L12 Pt3Sn in Pm-3m, cubic by r2SCAN => crystal density 17.92 g/cm³, atomisation energy per atom 5.47 eV/atom, DOS at the Fermi level 0.30 per eV per atom
tetragonal tantalum molybdenum chloride (TaMoCl7) in P4_2/mmc, tetragonal, anion: Cl by r2SCAN+rVV10 => reaction energy for hydrolysis to HCl -0.42 eV per H₂O
Li2MnTiO4 in C2 by r2SCAN+U => crystal density 3.90 g/cm³, ΔE vs. competing phases 56 meV atom⁻¹
monoclinic FeCrO2(OH)2 in P2_1, monoclinic by r2SCAN+U => ΔHf -1.70 eV/atom
Rb2ScSbS4 in R-3m by r2SCAN+rVV10 => crystal density 3.79 g/cm³, ΔE vs. competing phases 55 meV atom⁻¹, atomisation energy per atom 4.02 eV/atom
hexagonal KScP2O6 in P6_3/mmc, hexagonal by r2SCAN => magnetic moment 0.00 Bohr magnetons per atom
monoclinic manganese palladium oxide (MnPdO4) in P2_1/c, monoclinic by r2SCAN+U+rVV10 => calculated direct band gap 0.65 eV
cubic SrCaCdPb intermetallic in F-43m, cubic by r2SCAN => atomic volume 31.2 Å^3/atom